Computed values

As measured, GaP (F-43m) has an ionisation energy of 6 eV (approximate).
Task: estimate the MS2 result for the (11-20) surface of wurtzite GaP (space group P63mc) (7.8 Å film).
Answer: valence band maximum below the vacuum level 5.80 eV